Q: What does rev-vdW-DF2 give for B$_2$Ga$_2$InP$_5$ (I-4m2, #119) (-1% biaxial strain in the (001) plane)?
A: The computed band gap is 0.45 eV.

Q: What does PBE0@PBE give for Mg$_2$Pb$_2$SeTe$_3$ (Fmm2, #42)?
A: The computed band gap is 1.88 eV.

Measurements on Si0.7Ge0.3 (alloy, amorphous) find an optical gap of 1.5 eV (film, hydrogenated (a-SiGe:H), Tauc plot).
Q: What does GFN1-xTB (tight binding) give for Ge3Si7 (Cm)?
A: The computed band gap is 0.30 eV.

Task: estimate the HSE06@PBE result for HfZr3Se8 (P-4m2) (remark: doubtful: the step to a band edge, which was taken from another method's bands, may not hold here).
Answer: computed band gap 1.08 eV

Q: What does GGA-PBEsol give for TlGaBi2 (P4/mmm) (+2% biaxial strain in the (001) plane, other dimensions held)?
A: The computed band gap is 0.00 eV.

Q: What does GFN1-xTB (tight binding) give for Si5GeN8 (Pm) (+1.5% biaxial strain in the (001) plane)?
A: The computed band gap is 3.75 eV.

Q: What does GW (G0W0 from PBE) give for LiBiO2 (R-3m)?
A: The computed band gap is 1.76 eV.

In experiments on unstrained HfO2 (monoclinic, P21/c), the band gap is 5.7 eV.
Task: estimate the PBE0@PBE result for o-HfO$_2$ (Pca2$_1$, #29) (+3% shear strain between [100] and [010]).
Answer: computed band gap 6.98 eV